Relaxed structures from a DFT study of the reaction Si3H8(g) → Si2H5* + SiH3* (dissociative adsorption; Si2H5 goes to the Ge atom and SiH3 to the Sn atom) at neighbouring atoms of two dimers in one row (bare Ge and bare Sn) on otherwise H-covered Ge(001)-2×1

They can include metastable forms and reference structures, such as a clean host or a free molecule. Learned potentials proposed many of the starting structures, and made any amorphous part.

A slab (Ge111H54Si3Sn), relaxed in r2SCAN+rVV10 with the first 64 atoms held:
169
Lattice="16.001 0 0 0 16.001 0 0 0 27.5" pbc="T T F"
H 2 0.829 6
H 6 0.829 6
H 10.001 0.829 6
H 14.001 0.829 6
H 2 3.171 6
H 6 3.171 6
H 10.001 3.171 6
H 14.001 3.171 6
H 2 4.829 6
H 6 4.829 6
H 10.001 4.829 6
H 14.001 4.829 6
H 2 7.171 6
H 6 7.171 6
H 10.001 7.171 6
H 14.001 7.171 6
H 2 8.83 6
H 6 8.83 6
H 10.001 8.83 6
H 14.001 8.83 6
H 2 11.172 6
H 6 11.172 6
H 10.001 11.172 6
H 14.001 11.172 6
H 2 12.83 6
H 6 12.83 6
H 10.001 12.83 6
H 14.001 12.83 6
H 2 15.172 6
H 6 15.172 6
H 10.001 15.172 6
H 14.001 15.172 6
Ge 2 2 7
Ge 6 2 7
Ge 10.001 2 7
Ge 14.001 2 7
Ge 2 6 7
Ge 6 6 7
Ge 10.001 6 7
Ge 14.001 6 7
Ge 2 10.001 7
Ge 6 10.001 7
Ge 10.001 10.001 7
Ge 14.001 10.001 7
Ge 2 14.001 7
Ge 6 14.001 7
Ge 10.001 14.001 7
Ge 14.001 14.001 7
Ge 0 2 8.414
Ge 4 2 8.414
Ge 8.001 2 8.414
Ge 12.001 2 8.414
Ge 0 6 8.414
Ge 4 6 8.414
Ge 8.001 6 8.414
Ge 12.001 6 8.414
Ge 0 10.001 8.414
Ge 4 10.001 8.414
Ge 8.001 10.001 8.414
Ge 12.001 10.001 8.414
Ge 0 14.001 8.414
Ge 4 14.001 8.414
Ge 8.001 14.001 8.414
Ge 12.001 14.001 8.414
Ge 4.034 0.001 9.821
Ge 7.974 -0.001 9.827
Ge 12.031 -0.001 9.825
Ge 15.972 0.001 9.821
Ge 4.024 3.999 9.814
Ge 7.963 4.001 9.818
Ge 12.039 4.002 9.818
Ge 15.972 3.999 9.818
Ge 4.031 8.001 9.819
Ge 7.974 8.004 9.827
Ge 12.041 8.004 9.823
Ge 15.974 8.001 9.82
Ge 4.031 12.002 9.822
Ge 7.96 11.997 9.831
Ge 12.022 11.993 9.838
Ge 15.967 12.002 9.822
Ge 2 3.997 11.148
Ge 10 3.981 11.133
Ge 2.003 8.003 11.15
Ge 1.999 12.004 11.146
Ge 2.002 15.999 11.147
Ge 10.009 8.022 11.156
Ge 9.98 12.005 11.178
Ge 10.004 15.975 11.159
Ge 5.988 3.99 11.306
Ge 14.008 3.993 11.313
Ge 5.999 8.009 11.314
Ge 14.01 8.006 11.319
Ge 5.991 12.017 11.329
Ge 14.003 12.01 11.322
Ge 6 15.998 11.317
Ge 14.005 15.999 11.315
Ge 2.003 1.998 12.511
Ge 10.007 1.99 12.502
Ge 2.002 5.999 12.507
Ge 10.033 6.002 12.484
Ge 2.006 10.004 12.511
Ge 2.003 14.001 12.513
Ge 10.033 9.993 12.582
Ge 9.988 13.989 12.558
Ge 6 2.001 12.775
Ge 14.005 1.997 12.778
Ge 5.971 5.996 12.75
Ge 14.022 5.994 12.763
Ge 5.992 10.002 12.78
Ge 14.016 10.008 12.777
Ge 6.028 14.017 12.798
Ge 13.993 14.009 12.787
Ge 8.089 5.943 14.021
Ge 0.121 1.997 14.069
Ge 3.885 1.997 14.07
Ge 8.122 2.006 14.053
Ge 11.888 1.989 14.064
Ge 0.123 5.997 14.067
Ge 3.877 5.997 14.074
Ge 11.915 5.984 14.053
Ge 0.125 10.009 14.067
Ge 3.882 10.005 14.077
Ge 11.941 10.075 14.121
Ge 8.06 10.181 14.135
Ge 0.117 14.002 14.067
Ge 3.893 14.003 14.062
Ge 8.117 13.959 14.126
Ge 11.89 13.978 14.093
Ge 8.848 8.051 14.934
Ge 8.737 0.009 15.304
Ge 0.754 3.997 15.33
Ge 3.249 3.995 15.333
Ge 8.778 3.991 15.313
Ge 11.269 3.997 15.323
Ge 0.742 8.003 15.321
Ge 3.233 8.001 15.324
Ge 11.328 8.011 15.282
Ge 0.757 12.006 15.332
Ge 3.254 12.01 15.334
Ge 0.755 15.998 15.331
Ge 3.251 15.997 15.33
Ge 11.237 15.997 15.325
Ge 11.295 12.029 15.453
Sn 8.586 12.071 15.985
H 5.966 6.203 16.459
H 6.043 9.759 16.633
H 8.205 4.026 16.74
H 12.165 12.026 16.73
H 0.219 0.001 16.773
H 3.787 0.002 16.772
H 8.224 0.042 16.756
H 11.771 0.026 16.768
H 0.217 4.002 16.772
H 3.785 4.004 16.775
H 11.79 4.014 16.77
H 11.637 7.947 16.787
H 0.212 7.997 16.766
H 3.744 7.988 16.778
H 0.219 12 16.773
H 3.791 12.005 16.776
H 8.112 6.539 17.492
Si 6.647 6.777 17.65
Si 6.331 9.083 17.927
H 9.439 9.626 17.861
H 6.196 6.047 18.864
H 5.197 9.335 18.856
Si 8.358 9.764 18.877
H 8.368 11.132 19.446
H 8.656 8.792 19.968

A slab (Ge111H54Si3Sn), relaxed in r2SCAN+rVV10 with the first 64 atoms held:
169
Lattice="16.001 0 0 0 16.001 0 0 0 27.5" pbc="T T F"
H 2 0.829 6
H 6 0.829 6
H 10.001 0.829 6
H 14.001 0.829 6
H 2 3.171 6
H 6 3.171 6
H 10.001 3.171 6
H 14.001 3.171 6
H 2 4.829 6
H 6 4.829 6
H 10.001 4.829 6
H 14.001 4.829 6
H 2 7.171 6
H 6 7.171 6
H 10.001 7.171 6
H 14.001 7.171 6
H 2 8.83 6
H 6 8.83 6
H 10.001 8.83 6
H 14.001 8.83 6
H 2 11.172 6
H 6 11.172 6
H 10.001 11.172 6
H 14.001 11.172 6
H 2 12.83 6
H 6 12.83 6
H 10.001 12.83 6
H 14.001 12.83 6
H 2 15.172 6
H 6 15.172 6
H 10.001 15.172 6
H 14.001 15.172 6
Ge 2 2 7
Ge 6 2 7
Ge 10.001 2 7
Ge 14.001 2 7
Ge 2 6 7
Ge 6 6 7
Ge 10.001 6 7
Ge 14.001 6 7
Ge 2 10.001 7
Ge 6 10.001 7
Ge 10.001 10.001 7
Ge 14.001 10.001 7
Ge 2 14.001 7
Ge 6 14.001 7
Ge 10.001 14.001 7
Ge 14.001 14.001 7
Ge 0 2 8.414
Ge 4 2 8.414
Ge 8.001 2 8.414
Ge 12.001 2 8.414
Ge 0 6 8.414
Ge 4 6 8.414
Ge 8.001 6 8.414
Ge 12.001 6 8.414
Ge 0 10.001 8.414
Ge 4 10.001 8.414
Ge 8.001 10.001 8.414
Ge 12.001 10.001 8.414
Ge 0 14.001 8.414
Ge 4 14.001 8.414
Ge 8.001 14.001 8.414
Ge 12.001 14.001 8.414
Ge 4.038 0 9.824
Ge 7.974 -0.002 9.829
Ge 15.971 0.001 9.818
Ge 4.025 3.999 9.816
Ge 7.964 4.001 9.819
Ge 12.034 4.003 9.821
Ge 15.969 3.999 9.818
Ge 4.031 8 9.82
Ge 7.974 8.003 9.827
Ge 12.034 8.001 9.823
Ge 15.974 8 9.818
Ge 4.033 12.003 9.822
Ge 7.964 11.999 9.828
Ge 12.026 11.997 9.831
Ge 15.967 12.002 9.821
Ge 12.025 15.998 9.826
Ge 2.002 -0.001 11.143
Ge 1.997 3.996 11.146
Ge 9.997 3.989 11.142
Ge 2.002 8.003 11.148
Ge 1.999 12.005 11.144
Ge 10.006 8.023 11.161
Ge 9.99 12.012 11.165
Ge 9.999 15.972 11.17
Ge 5.991 3.987 11.309
Ge 14.005 3.995 11.315
Ge 6 8.008 11.316
Ge 14.007 8.003 11.312
Ge 5.994 12.017 11.326
Ge 14.003 12.007 11.32
Ge 6.005 15.991 11.326
Ge 14.003 15.998 11.309
Ge 2.001 1.997 12.51
Ge 10.005 1.992 12.506
Ge 1.996 5.998 12.505
Ge 10.017 6.006 12.502
Ge 2.002 10.006 12.509
Ge 2 14.003 12.509
Ge 10.022 10.014 12.556
Ge 9.981 13.981 12.569
Ge 6.001 1.998 12.78
Ge 14.004 1.994 12.772
Ge 5.973 5.992 12.756
Ge 14.016 6 12.765
Ge 6.001 10.006 12.776
Ge 14.011 10 12.771
Ge 6.037 14.007 12.812
Ge 13.991 14.01 12.778
Ge 8.083 5.927 14.049
Ge 0.116 1.994 14.065
Ge 3.883 1.995 14.071
Ge 8.124 1.99 14.062
Ge 11.89 1.982 14.062
Ge 0.119 5.999 14.069
Ge 3.873 5.992 14.067
Ge 11.908 5.986 14.059
Ge 0.119 10.005 14.064
Ge 3.884 10.013 14.068
Ge 11.927 10.072 14.097
Ge 8.084 10.181 14.105
Ge 0.11 14.006 14.058
Ge 3.89 14.005 14.058
Ge 11.893 13.975 14.089
Ge 8.121 13.922 14.163
Ge 8.826 8.044 14.977
Ge 0.743 3.995 15.326
Ge 3.237 3.992 15.329
Ge 8.793 3.97 15.326
Ge 11.281 3.989 15.322
Ge 0.751 8.004 15.325
Ge 3.247 8.002 15.311
Ge 11.32 8.018 15.286
Ge 0.74 12.008 15.322
Ge 3.231 12.017 15.323
Ge 0.75 15.997 15.328
Ge 3.245 15.995 15.329
Ge 8.743 15.993 15.314
Ge 11.244 15.99 15.325
Ge 11.314 12.021 15.444
Sn 8.621 12.011 16.02
H 5.863 5.794 16.518
H 5.681 10.278 16.558
H 12.205 12.01 16.707
H 11.783 0.022 16.767
H 8.237 0.052 16.768
H 0.208 3.998 16.768
H 3.762 3.996 16.776
H 8.253 4.001 16.765
H 11.8 4.004 16.77
H 0.231 7.998 16.773
H 3.787 7.983 16.756
H 11.64 7.977 16.791
H 8.273 8.14 16.836
H 0.211 12.002 16.766
H 3.745 12.032 16.775
H 0.212 15.999 16.77
H 3.781 15.999 16.772
Si 6.141 6.093 17.946
Si 5.923 9.963 17.986
Si 7.343 8.101 18.074
H 6.893 4.974 18.562
H 4.639 9.571 18.625
H 4.859 6.281 18.671
H 6.498 11.123 18.703
H 8.286 8.124 19.223

A slab (Ge111H54Si3Sn), relaxed in r2SCAN+rVV10 with the first 64 atoms held:
169
Lattice="16.001 0 0 0 16.001 0 0 0 27.5" pbc="T T F"
H 2 0.829 6
H 6 0.829 6
H 10.001 0.829 6
H 14.001 0.829 6
H 2 3.171 6
H 6 3.171 6
H 10.001 3.171 6
H 14.001 3.171 6
H 2 4.829 6
H 6 4.829 6
H 10.001 4.829 6
H 14.001 4.829 6
H 2 7.171 6
H 6 7.171 6
H 10.001 7.171 6
H 14.001 7.171 6
H 2 8.83 6
H 6 8.83 6
H 10.001 8.83 6
H 14.001 8.83 6
H 2 11.172 6
H 6 11.172 6
H 10.001 11.172 6
H 14.001 11.172 6
H 2 12.83 6
H 6 12.83 6
H 10.001 12.83 6
H 14.001 12.83 6
H 2 15.172 6
H 6 15.172 6
H 10.001 15.172 6
H 14.001 15.172 6
Ge 2 2 7
Ge 6 2 7
Ge 10.001 2 7
Ge 14.001 2 7
Ge 2 6 7
Ge 6 6 7
Ge 10.001 6 7
Ge 14.001 6 7
Ge 2 10.001 7
Ge 6 10.001 7
Ge 10.001 10.001 7
Ge 14.001 10.001 7
Ge 2 14.001 7
Ge 6 14.001 7
Ge 10.001 14.001 7
Ge 14.001 14.001 7
Ge 0 2 8.414
Ge 4 2 8.414
Ge 8.001 2 8.414
Ge 12.001 2 8.414
Ge 0 6 8.414
Ge 4 6 8.414
Ge 8.001 6 8.414
Ge 12.001 6 8.414
Ge 0 10.001 8.414
Ge 4 10.001 8.414
Ge 8.001 10.001 8.414
Ge 12.001 10.001 8.414
Ge 0 14.001 8.414
Ge 4 14.001 8.414
Ge 8.001 14.001 8.414
Ge 12.001 14.001 8.414
Ge 4.033 0.001 9.82
Ge 7.973 -0.001 9.826
Ge 15.971 0 9.82
Ge 4.024 3.999 9.816
Ge 7.963 4.002 9.819
Ge 12.037 4.004 9.821
Ge 15.972 3.999 9.818
Ge 4.032 8 9.819
Ge 7.974 8.003 9.827
Ge 12.039 8.002 9.824
Ge 15.974 8 9.82
Ge 4.031 12.003 9.821
Ge 7.962 11.998 9.829
Ge 12.025 11.994 9.837
Ge 15.967 12.002 9.821
Ge 12.031 15.998 9.824
Ge 1.999 3.999 11.15
Ge 9.997 3.987 11.139
Ge 2.003 8.002 11.149
Ge 1.999 12.004 11.145
Ge 2.002 15.999 11.146
Ge 10.008 8.022 11.16
Ge 9.983 12.01 11.174
Ge 10.005 15.974 11.156
Ge 5.989 3.99 11.307
Ge 14.009 3.994 11.315
Ge 6 8.005 11.316
Ge 14.01 8.006 11.318
Ge 5.992 12.018 11.325
Ge 14.005 12.008 11.323
Ge 5.999 15.996 11.316
Ge 14.004 15.995 11.314
Ge 2.002 1.997 12.51
Ge 10.01 1.988 12.497
Ge 2.003 6 12.51
Ge 10.025 6.008 12.5
Ge 2.005 10.004 12.509
Ge 2.003 14.002 12.512
Ge 10.035 10.001 12.574
Ge 9.986 13.989 12.559
Ge 5.997 1.999 12.773
Ge 14.005 1.993 12.774
Ge 5.971 5.993 12.759
Ge 14.023 5.997 12.765
Ge 5.994 10.003 12.772
Ge 14.02 10.007 12.778
Ge 6.028 14.016 12.798
Ge 13.992 14.007 12.789
Ge 8.124 1.996 14.041
Ge 0.118 1.994 14.066
Ge 3.883 1.996 14.071
Ge 11.89 1.984 14.061
Ge 8.08 5.939 14.052
Ge 0.124 6.002 14.07
Ge 3.876 5.996 14.081
Ge 11.918 5.986 14.058
Ge 0.129 10.006 14.069
Ge 3.885 10.007 14.067
Ge 11.943 10.076 14.115
Ge 8.063 10.174 14.122
Ge 0.117 14.001 14.066
Ge 3.894 14.004 14.06
Ge 8.116 13.954 14.129
Ge 11.887 13.974 14.095
Ge 8.847 8.052 14.944
Ge 8.737 0.006 15.302
Ge 0.743 3.995 15.325
Ge 3.235 3.992 15.331
Ge 8.79 3.969 15.306
Ge 11.278 3.992 15.321
Ge 0.758 8.004 15.329
Ge 3.255 8.007 15.33
Ge 11.327 8.016 15.28
Ge 0.761 12.006 15.331
Ge 3.257 12.008 15.328
Ge 0.754 15.998 15.33
Ge 3.25 15.995 15.33
Ge 11.236 15.995 15.325
Ge 11.291 12.024 15.453
Sn 8.577 12.054 15.984
H 5.928 5.772 16.535
H 8.231 3.965 16.737
H 12.162 12.021 16.729
H 0.217 0.002 16.772
H 3.786 0.001 16.772
H 11.771 0.026 16.768
H 8.219 0.057 16.752
H 0.208 3.998 16.768
H 3.75 3.988 16.781
H 11.791 4.005 16.771
H 0.224 8 16.771
H 3.789 8.01 16.773
H 11.632 7.964 16.787
H 0.225 12 16.773
H 3.798 12.002 16.769
H 6.762 9.209 17.276
H 9.124 9.549 17.615
H 9.276 6.177 17.666
Si 6.165 5.59 17.994
Si 7.891 8.961 18.213
H 6.163 4.14 18.31
Si 8.171 6.656 18.545
H 5.049 6.241 18.729
H 7.607 9.65 19.498
H 8.56 6.378 19.955
